DFT results

the α-Ge(111) surface (13.3 Å film, hydrogen-capped) was studied in DFT (PBEsol) (remark: doubtful: it includes the strain energy of another functional's geometry), where its surface energy γ relative to the bulk crystal and gas-phase H2 equals 0.278 J/m².